Computed values

Crystal  Case  Functional  Remark  Result
the gas-phase reaction Ga(iPr)3 + H2O → Ga(iPr)2(OH) + C3H8  -  PBE0-D3(BJ)  not checked against measurements; the barrier from the reactants' complex may be much higher  apparent enthalpy barrier of the single step at 298 K, relative to infinitely separated reactants 30.2 kJ/mol; ΔS‡ (298 K, 1 bar), one step, relative to separated reactants -154 J/(mol K)
the gas-phase silylation MoO2F2 + SiHCl3 → MoO2(SiCl3)F + HF  -  PW6B95-D3(BJ)//ωB97X-D3(BJ)  not checked against measurements  activation enthalpy at 298 K relative to the separated reactants on the singlet surface 178.4 kJ/mol
gas-phase reaction AlMe2Cl + H2O → AlMeCl(OH) + CH4  -  r2SCAN-D4//PBE0-D3(BJ)  not checked against measurements; the reactants first form a complex; the barrier from the reactants' complex may be much higher  apparent enthalpy barrier of the single step at 298 K, relative to infinitely separated reactants -32.6 kJ/mol
the gas-phase protolysis MoCl5 + N2H4 → Mo(NH2NH)Cl4 + HCl  -  PW6B95-D3(BJ)//ωB97X-D3(BJ)  the same calculation in ωB97M-V missed its lab check on activation energies  Δ‡H at 298 K (doublet PES, referenced to separated reactants) -31.3 kJ/mol
reaction of Si(CH3)4 with HCOOH to form Si(CH3)3(OCHO) and CH4 in the gas phase  -  PBE0-D3(BJ)//ωB97X-D3(BJ)  the same calculation in ωB97M-V missed its lab check on activation energies  activation enthalpy at 298 K relative to the separated reactants on the singlet surface 160.1 kJ/mol
gas-phase reaction SeH(NEtMe) → Se + HNEtMe  -  ωB97M-V//PBE0-D3(BJ)  not checked against measurements; the products need a change of spin  ΔH‡ (298 K), one step 141.2 kJ/mol; ΔG‡ (298 K, 1 bar), one step 142 kJ/mol; ΔG‡ (500 K, 1 bar), one step 143 kJ/mol; ΔG‡ (700 K, 1 bar), one step 145 kJ/mol
gas-phase reaction MoO2Br2 + HOSiH2OSiH2OH → MoO(OSiH2OSiH2OH)(OH)Br2  path: proton relay through the neighboring OH; second reactant: a molecular model of a pair of neighbouring silanols; surface modeled: silica  r2SCAN-D4//ωB97X-D3(BJ)  not checked against measurements; the direct proton transfer may be lower  activation enthalpy at 298 K relative to the separated reactants on the singlet surface 25.4 kJ/mol
gas-phase reaction Ta(NEt2)5 + HF → TaF(NEt2)4 + HNEt2  -  ωB97M-V//PBE0-D3(BJ)  not checked against measurements; the barrier from the reactants' complex may be much higher  apparent enthalpy barrier of the single step at 298 K, relative to infinitely separated reactants 2.2 kJ/mol; single-step Gibbs energy of the transition state relative to separated reactants at 298 K and 1 bar 49 kJ/mol; single-step Gibbs energy of the transition state relative to separated reactants at 500 K and 1 bar 80 kJ/mol; single-step Gibbs energy of the transition state relative to separated reactants at 700 K and 1 bar 112 kJ/mol
gas-phase reaction GaEt3 → GaHEt2 + C2H4  -  PBE0-D3(BJ)  the same calculation in ωB97M-V missed its lab check  ΔH‡ (298 K), one step 137.0 kJ/mol; STS − S_reactants at 298 K and 1 bar, single step -20 J/(mol K)
gas-phase ligand exchange TiCpCl3 + Si2H6 → TiHCpCl2 + SiH3SiH2Cl  -  PW6B95-D3(BJ)//ωB97X-D3(BJ)  not checked against measurements  activation enthalpy at 298 K relative to the separated reactants on the singlet surface 95.3 kJ/mol
gas-phase reaction ZnH(OiPr) → ZnH2 + Me2CO  -  r2SCAN-D4//PBE0-D3(BJ)  not checked against measurements  ΔH‡ (298 K), one step 115.7 kJ/mol
the gas-phase reaction Ga(OMe)3 → GaH(OMe)2 + HCHO  -  r2SCAN-D4//PBE0-D3(BJ)  not checked against measurements  ΔH‡ (298 K), one step 153.4 kJ/mol